Computed values

| formula | symmetry | method | result |
|---|---|---|---|
| La3MnBi5 | No. 193 | r2SCAN+rVV10 | unsigned on-site spin magnetic moment (Mn, w/ SOC) 4.21 Bohr magnetons; total spin magnetization with SOC 4.06 μB per formula unit |
| CePt3Be2 | P6/mmm | DFT (r2SCAN) | unsigned on-site spin magnetic moment (Ce, w/ SOC) 0.91 Bohr magnetons |
| Mg3FePt12 | P4/mmm | DFT (r2SCAN) | unsigned on-site spin magnetic moment (Fe, w/ SOC) 3.52 Bohr magnetons |
| Eu4CmO(BO3)3 | No. 8 | DFT (r2SCAN) | unsigned on-site spin magnetic moment (Eu, w/ SOC) 6.66 Bohr magnetons; size of the spin moment μS per curium atom with spin-orbit interaction included 6.15 Bohr magnetons; total spin magnetization with SOC 21.07 μB per formula unit |
| CePaCo2P2 | No. 164 | DFT (r2SCAN) | unsigned on-site spin magnetic moment (Ce, w/ SOC) 0.61 Bohr magnetons; unsigned on-site spin magnetic moment (Co, w/ SOC) 0.46 Bohr magnetons |
| U3Rh4Sn13 | No. 223 | DFT (r2SCAN) | unsigned on-site spin magnetic moment (U, w/ SOC) 2.55 Bohr magnetons |
| CaNiOs2O8 | No. 65 | r2SCAN+U | unsigned on-site spin magnetic moment (Ni, w/ SOC) 1.67 Bohr magnetons |
| RbEuSb | No. 129 | r2SCAN+rVV10 | unsigned on-site spin magnetic moment (Eu, w/ SOC) 6.88 Bohr magnetons; total spin magnetization with SOC 6.98 μB per formula unit |
| Tl2Sc2UTe6 | No. 12 | r2SCAN+rVV10 | unsigned on-site spin magnetic moment (U, w/ SOC) 2.03 Bohr magnetons |
| CsHg2MnCl8 | P-1 | r2SCAN+U+rVV10 | unsigned on-site spin magnetic moment (Mn, w/ SOC) 3.75 Bohr magnetons |
| EuAuIn2 | No. 63 | DFT (r2SCAN) | unsigned on-site spin magnetic moment (Eu, w/ SOC) 6.79 Bohr magnetons; total spin magnetization with SOC 6.98 μB per formula unit |
| UNTe | P4/nmm | DFT (r2SCAN) | unsigned on-site spin magnetic moment (U, w/ SOC) 0.96 Bohr magnetons; unsigned on-site spin magnetic moment (Te, w/ SOC) 0.17 Bohr magnetons; total spin magnetization with SOC 0.89 μB per formula unit |
| Fe2Rh4Pt3 | P-1 | DFT (r2SCAN) | unsigned on-site spin magnetic moment (Fe, w/ SOC) 3.37 Bohr magnetons |
| VPd2Pt9 | No. 123 | DFT (r2SCAN) | unsigned on-site spin magnetic moment (V, w/ SOC) 1.33 Bohr magnetons; total spin magnetization with SOC 0.75 μB per formula unit |
| Rb2YUSe4 | No. 10 | r2SCAN+rVV10 | unsigned on-site spin magnetic moment (U, w/ SOC) 2.53 Bohr magnetons; total spin magnetization with SOC 2.89 μB per formula unit |
| Ti2VAuC | No. 123 | DFT (r2SCAN) | unsigned on-site spin magnetic moment (V, w/ SOC) 1.10 Bohr magnetons |